Computed values

a single Pt atom adsorbed on Ru(0001) at a biaxial strain of −3% was studied in GGA-PBEsol (remark: the same calculation in r2SCAN+rVV10 missed its lab check on metal adatoms), where its adsorption energy from the free atom (negative if bound) equals -5.689 eV.
Within GGA-PBEsol, a single Zn atom adsorbed on Al(110) (remark: the same calculation in r2SCAN+rVV10 missed its lab check on metal adatoms) is found to have an adsorption energy from the free atom (negative if bound) of -1.575 eV.
an isolated Co adatom on single-layer MoSe2 was studied in GGA-PBEsol (remark: the same calculation in r2SCAN+rVV10 missed its lab check on metal adatoms), where its adsorption energy from the free atom (negative if bound) equals -2.938 eV.
Within r2SCAN+rVV10, a single C atom adsorbed on W(211) (remark: not checked against measurements; the program warned about an electronic state; the slab's magnetism may be an artefact) is found to have an adsorption energy from the free atom (negative if bound) of -7.576 eV.
Within r2SCAN+rVV10, Al/Ti(0001) (single adatom, 3% biaxial tensile strain) (remark: this method missed its lab check on metal adatoms) is found to have an adsorption energy from the free atom (negative if bound) of -3.556 eV.
Within r2SCAN+rVV10, Co/Ir(111) (single adatom, 3% biaxial tensile strain) (remark: this method missed its lab check on metal adatoms; the program warned about an electronic state) is found to have an adsorption energy from the free atom (negative if bound) of -4.328 eV.